Calculated properties

Q: What does DFT (LDA) give for W3SnSSe7 [P3m1] (-0.8% biaxial strain in the (0001) plane)?
A: The calculated energy gap is 0.0 eV.

Q: What does DFT-PBEsol give for ordered TlCl0.5I0.5 [No. 38] (uniaxial strain ε = -3% along [100])?
A: The volume per atom is 34 Å3/atom.

Q: What does GLLB-SC give for a sheet of tungsten disulfide?
A: The me* is 0.31 m_e.

Task: estimate the MACE-MPA-0 (machine-learned potential) result for In4Si3O12 [No. 220].
Answer: isotropic shear modulus μ (Hill approximation) 33.68 GPa, aggregate Young's modulus Y (VRH) 87.55 GPa, C11 125.8 GPa, C12 46.30 GPa, C44 30.16 GPa and Poisson's ratio (Voigt–Reuss–Hill average) 0.299

Q: What does DFT-PBEsol give for the sodium zinc bromide Na2ZnBr4 [No. 62] (-0.75% isotropic strain within the (001) plane)?
A: The strain energy per atom is 0.319 meV/atom and the mean biaxial stress (tension positive) is -0.164 GPa.

Q: What does DFT (LDA) give for ZnAlPS [R3m]?
A: The formation energy per atom is -0.8 eV atom⁻¹.

Task: estimate the HSEsol result for GaAlBN3 [P3m1].
Answer: calculated energy gap 4.1 eV

Task: estimate the PW91 result for a sheet of Hf6S10TeSe (remark: doubtful).
Answer: EA 5.1 eV

Q: What does DFT (LDA) give for ordered BeSe0.75S0.25 [No. 215] (remark: doubtful; without LO-TO splitting)?
A: The highest phonon wavenumber at q = 0 (without LO–TO splitting) is 670 cm^-1.

Q: What does DFT (LDA) give for γ-indium monoselenide [No. 160] (uniaxial strain ε = -2% along [0001])?
A: The volume per atom is 27 Å3/atom.

Q: What does DFT-PBEsol give for the platinum nickel silicide PtNiSi2 [No. 99] (uniaxial strain ε = +3% along [100])?
A: The calculated energy gap is 0.0 eV.

Q: What does DFT-PBEsol give for Fe2PtPdNi4 intermetallic [No. 47] (+1% isotropic strain within the (001) plane)?
A: The magnetic moment is 1.2 Bohr magnetons per atom.